Computed values

With harmonic transition-state theory on optB88-vdW//rev-vdW-DF2, we obtain for the Si3H8* → SiH3SiH2* + SiH3* step on a mixed Co/Si-terminated CoSi(100) slab carrying 2.6 co-adsorbed acac per nm² (1.56 nm² cell, acac: acetylacetonate) (remark: the same calculation in rev-vdW-DF2 missed its lab check on clean surfaces' barriers) a log10 of the site-normalized backward rate constant in s⁻¹ at unit coverages, 300 °C of 6.9 and a base-10 logarithm of the reaction probability per incident gas molecule at 300 °C, if not blocked by the layer of -4.2.
Calculations on the reaction Ru(acac)3* → Ru(acac)2* + acac* on Ru(10-15) precovered with 5.9 O per nm² (1.69 nm² cell, acac: acetylacetonate) with harmonic transition-state theory on r2SCAN+rVV10//rev-vdW-DF2 (remark: the same calculation in rev-vdW-DF2 missed its lab check on clean surfaces' barriers; the layer rearranges into a higher form than its reference, and a lower one may exist; the search may have missed a lower arrangement of the layer; may be too fast, as any rise to the separated fragments isn't counted) yield a log10(k_1/s⁻¹), forward step, T = 200 °C of 5.6, a log10(k_1/s⁻¹), forward step, T = 300 °C of 6.9, a log10(k_1/s⁻¹), forward step, T = 400 °C of 7.9 and a base-10 logarithm of the reaction probability per incident gas molecule at 300 °C, if not blocked by the layer of 0.0.
Calculations on W diffusion along the Σ5 (001) twist grain boundary in bcc Mo with r2SCAN (remark: this method missed its lab check) yield an E_seg relative to the most stable bulk Mo site (negative = bound) of 0.03 eV.
With PBEsol at r2SCAN's lattice, we obtain for N on O's site in rhombohedral LaAlO3 in R-3c (charge +3, C1 symmetry, local vibrational mode: the 3rd highest of 3 found about its light atoms) (remark: its lab check passed, but had no case like this; may lie within the host's longitudinal optical band) an ω_harm of 759 1/cm.
Calculations on a surface O atom (bonded to 2 Ta, and to Ti of the adsorbate; 2.6 Å below the adsorbate-free surface's top heavy atom) beside the adsorbed product of the step O-H* + Ti(OiPr)4 → O-Ti(OiPr)3* + iPrOH on amorphous Ta2O5 with a surface OH density of 4.7 nm⁻² (θ = 0.79 nm⁻²) with r2SCAN on r2SCAN+rVV10 geometries (remark: one small patch, and a learned potential made the glass; the surface is metastable, as it has a lower form; the product may have lower forms) yield a ground-state Bader charge of O of -1.18 e and a final-state Bader charge of O, including the core-hole charge of -0.73 e.
Calculations on Zn_i in amorphous Ru37Ta37N26 (geometry-optimized from the largest cavities, site average) with PBEsol on r2SCAN geometries (remark: the same calculation in r2SCAN missed its lab check; a learned potential made the glass; single hops understate the barrier to diffusion) yield an activation energy of the lowest-barrier elementary jump of 1.07 eV and a solution energy at the saddle point of the lowest-barrier hop, relative to bulk Zn of 2.00 eV.
Calculations on polar orthorhombic (Pca21) ZrO2 with La on 3.12% of the cation sites, Sc on 3.12% of the cation sites and compensating vacancies on 1.56% of the O sites (stress-free, one quasi-random Zr30LaScO63 cell, single domain, axis 1 the long one and 3 along the polarization as counted from fluorite) with PBEsol (remark: not checked against measurements) yield a C11 of 348 GPa, a C22 of 351 GPa, a C33 of 349 GPa, a C23 of 117 GPa, a C13 of 109 GPa and a C12 of 138 GPa.
With HSE06 on r2SCAN geometries, we obtain for an O atom (bonded to 4 Zn; 3.25 Å from the defect) at interstitial H (charge -1; as a hydroxyl; nearest metals Zn at 2.3 Å, Zn at 2.4 Å, Zn at 2.5 Å, Ga at 2.5 Å and Zn at 2.7 Å) in amorphous Ga-Zn oxide (Ga:Zn = 1:5) (remark: such values missed their lab check; a learned potential made the glass; metals trap two of the electrons, and in HSE06 such forms are almost never as stable as charge +1; includes a lasting rearrangement of the glass) an electric quadrupole coupling constant C_Q of the O-17 nucleus of 1.17 MHz.